Calculated properties

crystal  functional  remark  log10 rate constant (upper bound, cm3 molecule-1 s-1, 100 °C, high-P limit)  log10 rate constant (upper bound, cm3 molecule-1 s-1, 200 °C, high-P limit)  log10 rate constant (upper bound, cm3 molecule-1 s-1, 300 °C, high-P limit)  log10 rate constant (upper bound, cm3 molecule-1 s-1, 400 °C, high-P limit)
gas-phase reaction of HfF4 with (CH3)2NNH2 to form Hf(CH3N(CH3)NH)F3 by proton transfer and HF elimination  collision-limit rate theory on r²SCAN-D4//ωB97X-D3(BJ)  the same calculation in ωB97M-V missed its lab check on rates; no saddle was found, and the real rate may be far lower  -18.4  -16.7  -15.6  -14.7
gas-phase formation of Hf(NH$_2$)$_4$ and HI from Hf(NH$_2$)$_3$I and NH$_3$ by protonolysis  collision-limit rate theory on PW6B95-D3(BJ)//ωB97X-D3(BJ)  the same calculation in ωB97M-V missed its lab check on rates; no saddle was found, and the real rate may be far lower  -23.6  -20.4  -18.3  -16.9
metathesis reaction CuCl + Ga(CH$_3$)$_3$ → Cu(CH$_3$) + Ga(CH$_3$)$_2$Cl in the gas phase  collision-limit rate theory on PW6B95-D3(BJ)//ωB97X-D3(BJ)  not checked against measurements; no saddle was found, and the real rate may be far lower; the pair may be trapped as a complex  -9.5  -9.5  -9.4  -9.4
metathesis reaction Zr(CH$_3$)Cl$_3$ + Al(CH$_3$)$_3$ → Zr(CH$_3$)$_2$Cl$_2$ + Al(CH$_3$)$_2$Cl in the gas phase  collision-limit rate theory on PW6B95-D3(BJ)//ωB97X-D3(BJ)  not checked against measurements; no saddle was found, and the real rate may be far lower  -12.3  -11.5  -11.0  -10.6
gas-phase formation of Sc(OH)$_2$Cl and HCl from Sc(OH)Cl$_2$ and H$_2$O by protonolysis  collision-limit rate theory on ωB97M-V//ωB97X-D3(BJ)  this method missed its lab check on rates; no saddle was found, and the real rate may be far lower; the pair may be trapped as a complex  -14.0  -12.9  -12.2  -11.7
metathesis reaction TiHBr$_3$ + BH$_3$ → TiH$_2$Br$_2$ + BH$_2$Br in the gas phase  collision-limit rate theory on CCSD(T)//ωB97X-D3(BJ)  not checked against measurements; no saddle was found, and the real rate may be far lower; the pair may be trapped as a complex  -24.7  -21.1  -18.8  -17.1
gas-phase formation of Sn(CH$_3$O)$_2$ and HCl from Sn(CH$_3$O)Cl and CH$_3$OH by protonolysis  collision-limit rate theory on PBE0-D3(BJ)//ωB97X-D3(BJ)  the same calculation in ωB97M-V missed its lab check on rates; no saddle was found, and the real rate may be far lower  -20.4  -18.3  -16.9  -15.9
gas-phase formation of Hf(NH$_2$)$_3$Cl and HCl from Hf(NH$_2$)$_2$Cl$_2$ and NH$_3$ by protonolysis  collision-limit rate theory on PBE0-D3(BJ)//ωB97X-D3(BJ)  the same calculation in ωB97M-V missed its lab check on rates; no saddle was found, and the real rate may be far lower  -23.1  -20.2  -18.2  -16.8
gas-phase formation of YCl$_2$I and HCl from YCl$_3$ and HI by protonolysis  collision-limit rate theory on PW6B95-D3(BJ)//ωB97X-D3(BJ)  the same calculation in ωB97M-V missed its lab check on rates; no saddle was found, and the real rate may be far lower  -10.2  -10.1  -9.9  -9.8
gas-phase reaction ZnCl$_2$ + (CH$_3$)$_3$CNH$_2$ → Zn((CH$_3$)$_3$CNH)Cl + HCl  collision-limit rate theory on PBE0-D3(BJ)//ωB97X-D3(BJ)  the same calculation in ωB97M-V missed its lab check on rates; no saddle was found, and the real rate may be far lower  -23.5  -20.5  -18.5  -17.1